Calculations on Ni9Re2W (space group #194) with DFT (r2SCAN) yield a density ρ of 13.03 g/cm^3, an energy above the lowest-energy combination of other phases of 129 meV per atom, a cohesion energy of 5.33 eV/atom and a density of states at the Fermi energy of 0.90 per eV per atom.